Task: estimate the PET-MAD-S 1.6 (machine-learned potential) result for CsCl-type AgLa ((001)-plane biaxial strain: -1%).
Answer: strain-induced change in total energy 0.465 meV per atom and average in-plane stress (σxx + σyy)/2 (tensile > 0) -0.231 GPa

Q: What does SevenNet-0 (machine-learned potential) give for cubic CeZrNi₄ (F-43m, No. 216) (uniaxial strain ε = +3% along [111])?
A: The strain-induced change in total energy is 4.018 meV per atom and the σ (uniaxial, tension positive) is 2.941 GPa.

Task: estimate the MACE-MPA-0 (machine-learned potential) result for monoclinic InCu₇O₄ (C2/m, No. 12) ((001)-plane biaxial strain: +1.5%).
Answer: strain-induced change in total energy 0.896 meV per atom and average in-plane stress (σxx + σyy)/2 (tensile > 0) 0.656 GPa

Q: What does MACE-MPA-0 (machine-learned potential) give for rhombohedral ordered Ba₀.₅Sr₀.₅ZrO₃ (R3m, No. 160) ((0001)-plane biaxial strain: +1.5%)?
A: The strain-induced change in total energy is 5.545 meV per atom and the average in-plane stress (σxx + σyy)/2 (tensile > 0) is 3.863 GPa.

Task: estimate the DFT (PBEsol) result for monoclinic Cu₂CdSnO₄ (C2/m, No. 12) ((001)-plane biaxial strain: +2%).
Answer: strain-induced change in total energy 7.118 meV per atom and average in-plane stress (σxx + σyy)/2 (tensile > 0) 4.337 GPa

Task: estimate the PET-OMAD-S (machine-learned potential) result for cubic Ag₃Pt (Pm-3m, No. 221) ((001)-plane biaxial strain: +0.75%).
Answer: strain-induced change in total energy 0.570 meV per atom and average in-plane stress (σxx + σyy)/2 (tensile > 0) 0.760 GPa

Task: estimate the SevenNet-l3i5 (machine-learned potential) result for rhombohedral TiBiFe₂O₆ (R3, No. 146) ((0001)-plane biaxial strain: +4.5%).
Answer: strain-induced change in total energy 39.22 meV per atom and average in-plane stress (σxx + σyy)/2 (tensile > 0) 6.680 GPa

Q: What does DFT (PBE) give for rhombohedral BaTiO₃ (uniaxial strain ε = -0.8% along [0001])?
A: The strain-induced change in total energy is 0.604 meV per atom and the σ (uniaxial, tension positive) is -1.618 GPa.

Task: estimate the PET-MAD-S 1.6 (machine-learned potential) result for PbSi6C7 (R3m) (-1.5% biaxial strain in the (0001) plane).
Answer: strain-induced change in total energy 7.674 meV per atom and average in-plane stress (σxx + σyy)/2 (tensile > 0) -7.391 GPa

Task: estimate the PET-OMAD-S+D3(BJ) (machine-learned potential) result for empressite (AgTe) (-3.6% biaxial (001) strain at constant perpendicular cell length) (remark: doubtful: it relaxed to a cell whose proportions differ from the given one's by over 8%).
Answer: strain-induced change in total energy 30.91 meV per atom and average in-plane stress (σxx + σyy)/2 (tensile > 0) -6.563 GPa

Task: estimate the PET-OMAD-S+D3(BJ) (machine-learned potential) result for Al2PSb (P3m1) (-1% uniaxial strain along [11-20]).
Answer: strain-induced change in total energy 0.603 meV per atom and σ (uniaxial, tension positive) -0.813 GPa

Q: What does SevenNet-l3i5 (machine-learned potential) give for monoclinic LuScSi₂O₇ (C2, No. 5) (uniaxial [100] strain of -2.25%, laterally clamped)?
A: The strain-induced change in total energy is 5.768 meV per atom and the σ (uniaxial, tension positive) is -6.809 GPa.